Calculated properties

HfZrO4 (Pc), Sb on Hf's site, polar orthorhombic phase, Hf and Zr in alternate (001) planes, charge -2, spin 1/2, about C1 symmetry, nucleus: O with 1 Hf at 2.01 Å and 2 Zr at 2.08 to 2.17 Å, 2.17 Å from the atom with the most spin / HSE (remark: this charge is never the stable one; a lower, rearranged state exists) / ¹⁷O HFC principal value A<sub>ii</sub> (lowest in magnitude): 3.06 MHz / ¹⁷O HFC principal value A<sub>ii</sub> (second largest in magnitude): 4.67 MHz / oxygen-17 hyperfine interaction tensor eigenvalue farthest from zero: -11.3 MHz / core-polarization contribution to the ¹⁷O isotropic hyperfine coupling constant: 2.30 MHz
baddeleyite-type HfO<sub>2</sub>, Au<sub>Hf</sub> defect, charge +2, spin 1/2, about C1 symmetry, nucleus: O with 3 Hf at 2.06 to 2.11 Å, 2.59 Å from the atom with the most spin / HSE / ¹⁷O HFC principal value A<sub>ii</sub> (lowest in magnitude): 2.70 MHz / ¹⁷O HFC principal value A<sub>ii</sub> (second largest in magnitude): 3.07 MHz / oxygen-17 hyperfine interaction tensor eigenvalue farthest from zero: -46.4 MHz / core-polarization contribution to the ¹⁷O isotropic hyperfine coupling constant: 13.9 MHz
θ-Al2O3 (C2/m), vacancy of Al, charge 0, spin 3/2, on the Al site with 4 O at a mean 1.77 Å, about C2 symmetry, nucleus: O with 2 Al at 1.90 Å, with the most spin, mean of 2 alike / HSE (remark: the ground state is unsure) / ¹⁷O HFC principal value A<sub>ii</sub> (lowest in magnitude): 28.7 MHz / ¹⁷O HFC principal value A<sub>ii</sub> (second largest in magnitude): 29.1 MHz / oxygen-17 hyperfine interaction tensor eigenvalue farthest from zero: -105 MHz / core-polarization contribution to the ¹⁷O isotropic hyperfine coupling constant: 37.3 MHz
α-quartz SiO<sub>2</sub>, Mg<sub>Si</sub> defect, charge -1, spin 1/2, about C1 symmetry, nucleus: O with 1 Si at 1.57 Å and 1 Mg at 1.88 Å, 2.76 Å from the atom with the most spin / HSE (remark: HSE06, which gave the structure, may spread the hole too far) / ¹⁷O HFC principal value A<sub>ii</sub> (lowest in magnitude): 3.60 MHz / ¹⁷O HFC principal value A<sub>ii</sub> (second largest in magnitude): 4.04 MHz / oxygen-17 hyperfine interaction tensor eigenvalue farthest from zero: -74.8 MHz / core-polarization contribution to the ¹⁷O isotropic hyperfine coupling constant: 21.8 MHz
β-Ga<sub>2</sub>O<sub>3</sub>, Fe<sub>Ga</sub>-H<sub>i</sub> complex, charge +1, spin 5/2, on the Ga site with 6 O at a mean 2.00 Å, about Cs symmetry, nucleus: O with 1 H at 1.05 Å, 2 Ga at 1.93 Å and 1 Fe at 2.16 Å, 2.16 Å from the atom with the most spin / HSE / ¹⁷O HFC principal value A<sub>ii</sub> (lowest in magnitude): -7.59 MHz / ¹⁷O HFC principal value A<sub>ii</sub> (second largest in magnitude): -7.62 MHz / oxygen-17 hyperfine interaction tensor eigenvalue farthest from zero: -13.9 MHz / core-polarization contribution to the ¹⁷O isotropic hyperfine coupling constant: 1.17 MHz
InGaZnO4 (P2/m), Zn on Ga's site next to Zn on Ga's site, Ga and Zn ordered in rows, charge +1, spin 3/2, about Cs symmetry, nucleus: O with 2 Ga at 1.91 to 2.15 Å and 2 Zn at 1.98 to 2.01 Å, 4.32 Å from the atom with the most spin, mean of 2 alike / HSE / ¹⁷O HFC principal value A<sub>ii</sub> (lowest in magnitude): 0.24 MHz / ¹⁷O HFC principal value A<sub>ii</sub> (second largest in magnitude): 0.35 MHz / oxygen-17 hyperfine interaction tensor eigenvalue farthest from zero: -13.0 MHz / core-polarization contribution to the ¹⁷O isotropic hyperfine coupling constant: 3.74 MHz
A-type La<sub>2</sub>O<sub>3</sub>, H<sub>i</sub> defect, charge 0, spin 1/2, about D3d symmetry, nucleus: O with 6 La at 2.72 to 2.74 Å and 1 H at 3.05 Å, 3.05 Å from the atom with the most spin, mean of 2 alike / HSE (remark: this charge is never the stable one) / ¹⁷O HFC principal value A<sub>ii</sub> (lowest in magnitude): 0.19 MHz / ¹⁷O HFC principal value A<sub>ii</sub> (second largest in magnitude): 0.19 MHz / oxygen-17 hyperfine interaction tensor eigenvalue farthest from zero: -4.78 MHz / core-polarization contribution to the ¹⁷O isotropic hyperfine coupling constant: 1.25 MHz
rutile TiO<sub>2</sub>, H<sub>i</sub> defect, charge 0, spin 1/2, about C1 symmetry, nucleus: O with 3 Ti at 1.89 to 2.05 Å, 2.05 Å from the atom with the most spin / HSE / ¹⁷O HFC principal value A<sub>ii</sub> (lowest in magnitude): 0.10 MHz / ¹⁷O HFC principal value A<sub>ii</sub> (second largest in magnitude): 4.92 MHz / oxygen-17 hyperfine interaction tensor eigenvalue farthest from zero: 5.83 MHz / core-polarization contribution to the ¹⁷O isotropic hyperfine coupling constant: -0.12 MHz